When Ti6IrTe2 (space group P-62m) is calculated with r2SCAN, the volume-normalised absorption cross-section of a small spherical particle in water over 400–700 nm is 13 μm²/μm³ and the volume-normalised absorption cross-section of a small spherical particle in water over 700–1350 nm is 4.0 μm²/μm³.
We ran r2SCAN on LaRhIn2 (space group Cmcm) and found that its volume-normalised absorption cross-section of a small spherical particle in water over 400–700 nm is 14 μm²/μm³ and its volume-normalised absorption cross-section of a small spherical particle in water over 700–1350 nm is 6.4 μm²/μm³.
We ran r2SCAN on Pd2AgCd3 (space group P4/mmm) and found that its volume-normalised absorption cross-section of a small spherical particle in water over 400–700 nm is 31 μm²/μm³ and its volume-normalised absorption cross-section of a small spherical particle in water over 700–1350 nm is 2.2 μm²/μm³.
When Ag2Au4Ga (space group Cmmm) is calculated with r2SCAN, the volume-normalised absorption cross-section of a small spherical particle in water over 400–700 nm is 23 μm²/μm³ and the volume-normalised absorption cross-section of a small spherical particle in water over 700–1350 nm is 2.6 μm²/μm³.
We ran r2SCAN on Y3SnB (space group Pm-3m) and found that its volume-normalised absorption cross-section of a small spherical particle in water over 400–700 nm is 12 μm²/μm³ and its volume-normalised absorption cross-section of a small spherical particle in water over 700–1350 nm is 5.1 μm²/μm³.
We ran r2SCAN on Sc2ZrAlN (space group P4/mmm) and found that its volume-normalised absorption cross-section of a small spherical particle in water over 400–700 nm is 12 μm²/μm³ and its volume-normalised absorption cross-section of a small spherical particle in water over 700–1350 nm is 3.8 μm²/μm³.
When Sc2Mg2InGa (space group P-6m2) is calculated with r2SCAN, the volume-normalised absorption cross-section of a small spherical particle in water over 400–700 nm is 16 μm²/μm³ and the volume-normalised absorption cross-section of a small spherical particle in water over 700–1350 nm is 5.6 μm²/μm³.
When CaRu2Zn3 (space group P6/mmm) is calculated with r2SCAN, the volume-normalised absorption cross-section of a small spherical particle in water over 400–700 nm is 19 μm²/μm³ and the volume-normalised absorption cross-section of a small spherical particle in water over 700–1350 nm is 5.6 μm²/μm³.
When Mg2TiPd3 (space group Cmmm) is calculated with r2SCAN, the volume-normalised absorption cross-section of a small spherical particle in water over 400–700 nm is 20 μm²/μm³ and the volume-normalised absorption cross-section of a small spherical particle in water over 700–1350 nm is 6.2 μm²/μm³.
When MgPt2Zn6 (space group C2/m) is calculated with r2SCAN, the volume-normalised absorption cross-section of a small spherical particle in water over 400–700 nm is 16 μm²/μm³ and the volume-normalised absorption cross-section of a small spherical particle in water over 700–1350 nm is 3.9 μm²/μm³.
When ScHfRh (space group P4/nmm) is calculated with r2SCAN, the volume-normalised absorption cross-section of a small spherical particle in water over 400–700 nm is 16 μm²/μm³ and the volume-normalised absorption cross-section of a small spherical particle in water over 700–1350 nm is 5.9 μm²/μm³.
When Hf3CoIn (space group P21/m) is calculated with r2SCAN, the volume-normalised absorption cross-section of a small spherical particle in water over 400–700 nm is 13 μm²/μm³ and the volume-normalised absorption cross-section of a small spherical particle in water over 700–1350 nm is 5.2 μm²/μm³.
We ran r2SCAN on Ca4Ag3Zn (space group Pmm2) and found that its volume-normalised absorption cross-section of a small spherical particle in water over 400–700 nm is 40 μm²/μm³ and its volume-normalised absorption cross-section of a small spherical particle in water over 700–1350 nm is 4.9 μm²/μm³.
We ran r2SCAN on Hf4PdC2 (space group Cmcm) and found that its volume-normalised absorption cross-section of a small spherical particle in water over 400–700 nm is 19 μm²/μm³ and its volume-normalised absorption cross-section of a small spherical particle in water over 700–1350 nm is 5.9 μm²/μm³.
We ran r2SCAN on hexagonal Pd2Si and found that its volume-normalised absorption cross-section of a small spherical particle in water over 400–700 nm is 13 μm²/μm³ and its volume-normalised absorption cross-section of a small spherical particle in water over 700–1350 nm is 5.8 μm²/μm³.
We ran r2SCAN on TaPt3Cu (space group C2/c) and found that its volume-normalised absorption cross-section of a small spherical particle in water over 400–700 nm is 11 μm²/μm³ and its volume-normalised absorption cross-section of a small spherical particle in water over 700–1350 nm is 4.4 μm²/μm³.